Simulation summary

Rh(CH2CHCH2)(CO)2* → Rh(CO)2* + CH2CHCH2* on NH-precovered Rh(111) (6.0 NH/nm²), simulation cell of 1.01 nm² in the surface plane / harmonic transition-state theory on rev-vdW-DF2 (remark: this method missed its lab check on clean surfaces' barriers; the barrier may be too high, as the path starts above the reactants' lowest state; the layer rearranges into a higher form than its reference, and a lower one may exist; DFT didn't follow the whole path; may be too fast, as any rise to the separated fragments isn't counted) / log10 of the reaction probability per collision from the gas (300 °C, if the layer doesn't block it): 0.0
the reaction CH3CH2I* → CH3CHI* + H* on Ru(0001) precovered with 4.9 I per nm², 1.02 nm² cell / harmonic transition-state theory on optB88-vdW//rev-vdW-DF2 (remark: the same calculation in rev-vdW-DF2 missed its lab check on clean surfaces' barriers; any barrier to entering the layer is left out) / log10 of the reaction probability per collision from the gas (300 °C, if the layer doesn't block it): -6.9
the reaction Mo((CH3)3CN)2(N(CH3)2)2* → Mo(CH3C(CH2)(CH3)N)((CH3)3CN)(N(CH3)2)2* + H* on Mo(321) precovered with 16.2 B per nm², 1.67 nm² cell / harmonic transition-state theory on r2SCAN+rVV10//rev-vdW-DF2 (remark: the same calculation in rev-vdW-DF2 missed its lab check on clean surfaces' barriers; the barrier may be far too high, as the path may not begin at the reactant's lowest pose; may be too fast, as any rise to the separated fragments isn't counted) / log10 of the reaction probability per collision from the gas (300 °C): 0.0
TaCl5* → TaCl4* + Cl* step on Al3Ta(110) with Al termination and 7.2 Cl per nm² preadsorbed, simulation cell of 1.4 nm² in the surface plane / harmonic transition-state theory on r2SCAN+rVV10//rev-vdW-DF2 (remark: the same calculation in rev-vdW-DF2 missed its lab check on clean surfaces' barriers; the barrier may be far too high, as the path may not begin at the reactant's lowest pose; the surface itself rearranges; counts from the reactant's rearranged layer; may include a further rebuilding of the surface; DFT didn't follow the whole path; may be too fast, as any rise to the separated fragments isn't counted) / log10 of the reaction probability per collision from the gas (300 °C, if the layer doesn't block it): -10.2
reaction Cu(P(CH3)3)(acac)* → Cu(P(CH3)3)* + acac* on Al-terminated θ-CuAl2(001) precovered with 16.4 H per nm², 1.83 nm² cell, acac: acetylacetonate / harmonic transition-state theory on optB88-vdW//rev-vdW-DF2 (remark: the same calculation in rev-vdW-DF2 missed its lab check on clean surfaces' barriers; the surface itself rearranges; the layer rearranges into a higher form than its reference, and a lower one may exist; may include a further rebuilding of the surface; may be too fast, as any rise to the separated fragments isn't counted; further bonds break past the saddle) / log10 of the reaction probability per collision from the gas (300 °C, if the layer doesn't block it): 0.0
SiCl4* → SiCl3* + Cl* on Si-terminated NiSi2(111) with 15.6 Si/nm² preadsorbed, simulation cell of 1.15 nm² in the surface plane / harmonic transition-state theory on RPBE//rev-vdW-DF2 (remark: may be too fast, as any rise to the separated fragments isn't counted) / log10 of the reaction probability per collision from the gas (300 °C): -14.8
elementary step SiH2I2* → SiHI2* + H* on the Si termination of tetragonal WSi2(112) at 5.6 nm⁻² I precoverage, simulation cell of 1.24 nm² in the surface plane / harmonic transition-state theory on rev-vdW-DF2 (remark: this method missed its lab check on clean surfaces' barriers; the layer has a lower arrangement that the search missed; the barrier may be too high, as the path starts above the reactants' lowest state; the surface itself rearranges; the layer rearranges into a higher form than its reference, and a lower one may exist; may include a further rebuilding of the surface; a lower path, on which other bonds change too, may exist) / log10 of the reaction probability per collision from the gas (300 °C, if the layer doesn't block it): -20.2
dissociation of adsorbed NiCl2 into adsorbed NiCl and Cl on C2H5-precovered Al/Ni-terminated NiAl(110) (5.3 C2H5/nm²), simulation cell of 0.94 nm² in the surface plane / harmonic transition-state theory on RPBE//rev-vdW-DF2 (remark: the layer has a lower arrangement that the search missed; the saddle has no imaginary mode on a rigid slab; counts from the reactant's rearranged layer; the top may be too high, as its layer is in a higher form than the reactant's) / log10 of the reaction probability per collision from the gas (300 °C, if the layer doesn't block it): -2.4
loss of C2H5 from adsorbed Al(C2H5)3, giving Al(C2H5)2* and C2H5*, on Al-terminated RuAl(100) already carrying 1.9 PF3 per nm², simulation cell of 1.07 nm² in the surface plane / harmonic transition-state theory on rev-vdW-DF2 (remark: this method missed its lab check on clean surfaces' barriers; no saddle, and the path may rise further; may be too fast, as any rise to the separated fragments isn't counted) / log10 of the reaction probability per collision from the gas (300 °C, if the layer doesn't block it): 0.0
the reaction CH3CH2OH* → CH2CH2OH* + H* on Ir(111) precovered with 7.8 CO per nm², 1.03 nm² cell / harmonic transition-state theory on r2SCAN+rVV10//rev-vdW-DF2 (remark: the same calculation in rev-vdW-DF2 missed its lab check on clean surfaces' barriers; the barrier may be too high, as the path starts above the reactants' lowest state; the layer rearranges into a higher form than its reference, and a lower one may exist) / log10 of the reaction probability per collision from the gas (300 °C, if the layer doesn't block it): -7.5
SiI2* dissociation to SiI* + I* over the hexagonal MoSi2(10-11) surface with Si termination / harmonic transition-state theory on rev-vdW-DF2 (remark: this method missed its lab check on barriers) / log10 of the reaction probability per collision from the gas (300 °C): 0.0
reaction Sc(acac)3* → Sc(acac)2* + acac* on Al/Sc-terminated Al3Sc(111) precovered with 2.5 CH3CH(CH2)CH3 per nm², 2.03 nm² cell, acac: acetylacetonate / harmonic transition-state theory on RPBE//rev-vdW-DF2 (remark: the layer rearranges into a higher form than its reference, and a lower one may exist; no saddle, and the path may rise further; may be too fast, as any rise to the separated fragments isn't counted) / log10 of the reaction probability per collision from the gas (300 °C, if the layer doesn't block it): -49.9
the reaction Co(iPr-amd)2* → Co(CH3CH(CH3)NC(CH2)NCH(CH3)CH3)(iPr-amd)* + H* on Si-terminated CoSi2(111) precovered with 6.1 Co per nm², 1.49 nm² cell, iPr-amd: N,N'-diisopropylacetamidinate / harmonic transition-state theory on RPBE//rev-vdW-DF2 (remark: the program warned about an electronic state; may be too fast, as any rise to the separated fragments isn't counted; may be bound too weakly, as this method favours another spin) / log10 of the reaction probability per collision from the gas (300 °C): -21.8
reaction SiH3N(CH3)2* → N(CH3)2* + SiH3* on Si-terminated C54-TiSi2(111) precovered with 5.9 I per nm², simulation cell of 1.36 nm² in the surface plane / harmonic transition-state theory on rev-vdW-DF2 (remark: this method missed its lab check on clean surfaces' barriers; the layer has a lower arrangement that the search missed; the surface itself rearranges; any barrier to entering the layer is left out; may be too fast, as any rise to the separated fragments isn't counted) / log10 of the reaction probability per collision from the gas (300 °C, if the layer doesn't block it): -7.5
reaction RuCl2(CO)3* → RuCl2(CO)2* + CO* on Ru/Si-terminated CsCl-type RuSi(110) precovered with 16.5 Ru per nm², simulation cell of 0.97 nm² in the surface plane / harmonic transition-state theory on RPBE//rev-vdW-DF2 (remark: the surface itself rearranges; the program warned about an electronic state; may be too fast, as any rise to the separated fragments isn't counted) / log10 of the reaction probability per collision from the gas (300 °C): 0.0
the reaction HCl* → Cl* + H* on Al/Rh-terminated RhAl(110) precovered with 6.9 Cl per nm², 1.01 nm² cell / harmonic transition-state theory on RPBE//rev-vdW-DF2 (remark: any barrier to entering the layer is left out) / log10 of the reaction probability per collision from the gas (300 °C, if the layer doesn't block it): -7.0
dissociation of adsorbed MoCl5 into adsorbed MoCl4 and Cl on the Mo-covered, Si-terminated Mo3Si(110) surface (17.7 Mo nm⁻²), simulation cell of 1.35 nm² in the surface plane / harmonic transition-state theory on r2SCAN+rVV10//rev-vdW-DF2 (remark: the same calculation in rev-vdW-DF2 missed its lab check on clean surfaces' barriers; may be too fast, as any rise to the separated fragments isn't counted; a reactant or product has no intact minimum; further bonds break past the saddle) / log10 of the reaction probability per collision from the gas (300 °C): 0.0
cleavage of SiH3N(CH3)2* into SiH2N(CH3)2* + H* on a TaSi2(10-12) slab terminated by Si and pre-covered by 7.9 CH3 per nm², simulation cell of 1.53 nm² in the surface plane / harmonic transition-state theory on optB88-vdW//rev-vdW-DF2 (remark: the same calculation in rev-vdW-DF2 missed its lab check on clean surfaces' barriers; the layer has a lower arrangement that the search missed; the surface itself rearranges; may be too fast, as any rise to the separated fragments isn't counted) / log10 of the reaction probability per collision from the gas (300 °C, if the layer doesn't block it): -11.1
reaction Al(C2H5)3* → Al(C2H5)2* + C2H5* on Al-terminated γ-TiAl(110) precovered with 17.5 F per nm², simulation cell of 1.37 nm² in the surface plane / harmonic transition-state theory on r2SCAN+rVV10//rev-vdW-DF2 (remark: the same calculation in rev-vdW-DF2 missed its lab check on clean surfaces' barriers; the layer has a lower arrangement that the search missed; the barrier may be too high, as the path starts above the reactants' lowest state; the surface itself rearranges; the search may have missed a lower arrangement of the layer; may include a further rebuilding of the surface; any barrier to entering the layer is left out; the slab's lower magnetic state isn't used; may be too fast, as any rise to the separated fragments isn't counted) / log10 of the reaction probability per collision from the gas (300 °C, if the layer doesn't block it): -3.4
Ti(CH3)Cl3* → TiCl3* + CH3* on H-precovered, Al-terminated Al3Ti(110) (17.1 H/nm²), simulation cell of 1.4 nm² in the surface plane / harmonic transition-state theory on rev-vdW-DF2 (remark: this method missed its lab check on clean surfaces' barriers; the saddle has no imaginary mode on a rigid slab; the layer rearranges into a higher form than its reference, and a lower one may exist; the search may have missed a lower arrangement of the layer; any barrier to entering the layer is left out; may be too fast, as any rise to the separated fragments isn't counted) / log10 of the reaction probability per collision from the gas (300 °C, if the layer doesn't block it): 0.0
the reaction SiH3N(CH3)2* → N(CH3)2* + SiH3* on Si-terminated NbSi2(10-12) precovered with 3.9 CH3O per nm², 1.53 nm² cell / harmonic transition-state theory on optB88-vdW//rev-vdW-DF2 (remark: the same calculation in rev-vdW-DF2 missed its lab check on clean surfaces' barriers; only an estimate, as no saddle converged; may be too fast, as any rise to the separated fragments isn't counted; further bonds break past the saddle) / log10 of the reaction probability per collision from the gas (300 °C, if the layer doesn't block it): 0.0
dissociation of adsorbed Si3H8 into adsorbed SiH3SiH2SiH2 and H on CO-precovered Co/Si-terminated CoSi(100) (3.4 CO/nm²), simulation cell of 1.17 nm² in the surface plane / harmonic transition-state theory on rev-vdW-DF2 (remark: this method missed its lab check on clean surfaces' barriers) / log10 of the reaction probability per collision from the gas (300 °C, if the layer doesn't block it): 0.0
reaction Si2H6* → SiH3SiH2* + H* on Ni-terminated δ-Ni2Si(100) (axes b < a < c) precovered with 2.9 CH2CHCH2 per nm², simulation cell of 1.05 nm² in the surface plane / harmonic transition-state theory on RPBE//rev-vdW-DF2 (remark: the layer rearranges into a higher form than its reference, and a lower one may exist) / log10 of the reaction probability per collision from the gas (300 °C, if the layer doesn't block it): -0.4